DFT-PBEsol run on Cu (copper) in Fm-3m, Au solute atom at the (100) surface, unreconstructed vicinal (9 -1 1) surface, steps along [011], terrace width 11.4 Å, one Au per 7.6 Å of step length, Au adatom attached to the step (remark: converged only to about 0.04 eV) finished: WF shift vs. the pristine surface = 0.04 eV
DFT-PBEsol run on TiN in Fm-3m, adsorbed atomic C on the (100) surface, unreconstructed, with the step along [010], on the vicinal (501) surface with terraces 10.5 Å wide, one C per 8.4 Å of step, with C in the terrace's middle, bonded to 1 N of the terrace and 1 Ti of the terrace (remark: converged only to about 0.04 eV) finished: WF shift vs. the pristine surface = 0.60 eV
DFT-PBEsol run on Rh (metallic rhodium) in Fm-3m, atomic F adsorbate on the (111)-oriented surface, step-bound F* with 2 Rh of the edge row in its first shell, 1 F* per 8.0 Å of close-packed B step (triangular microfacet), unreconstructed vicinal (332), 12.3 Å terraces (remark: converged only to about 0.04 eV) finished: WF shift vs. the pristine surface = 0.44 eV